HSE06 at r²SCAN's lattice predicts that the silicon–vacancy complex (Si_Ga–Va_Ga) in zincblende GaAs (Cs geometry, charge q = 0) (remark: the ground state's spin is unsure) has an average Si–As bond length (4 bonds of the defect Si, 64-site supercell, single k-point) of 2.397 angstrom.